DFT results

orthorhombic YTiO3, point defect P_O (5-fold site), 1 in 24 / HISS / computed HOMO-LUMO gap 1.771 eV / net spin magnetisation per cell 7 μ_B / maximum atom-resolved spin moment 0.763 μ_B
YSn3, (111)-oriented slab, about 11 Å thick, with Pb for the outermost Sn / DFT-PBEsol / mean nearest-neighbour (NN) spacing 3.141 Å / thickness between the outermost atoms 8.458 Å / nearest-neighbour distance from a substitution site to the rest of the slab 3.319 Å
C54-TiSi2, point defect W_Si, 1 in 24 / DFT-r2SCAN / substitutional energy 1.97 eV
LaSc2Al2 (space group P4/mbm), (100) surface, 4.3 Å film / DFT-r2SCAN / DOS near EF (about ±0.2 eV) 1.430 states/eV per atom
BaAuGe (space group P213), point defect Cd_Au, 1 in 8 / DFT-r2SCAN / DOS near EF (about ±0.4 eV) 0.445 states/eV per atom
VTeI (space group P21/m), free-standing 2D crystal, 2 layers / rSCAN / electron affinity (EA) 4.56 eV
Mg3Cd3Zn2S8 (space group P-4), neutral Zn vacancy (site 2 of 2), 32-atom cell / DD-r²SCANH (remark: doubtful: the cell, or its vacuum, may be too small for this result) / computed maximum bandgap in the neighbourhood of the Fermi energy 1.776 eV / computed HOMO-LUMO gap 1.776 eV
Nb2WMoSe8 (space group P1), neutral Nb vacancy (site 1 of 2), 24-atom cell, from the pure elements / DFT-HSE06 (remark: doubtful: it includes the strain energy of another functional's geometry) / formation energy E_f 5.48 eV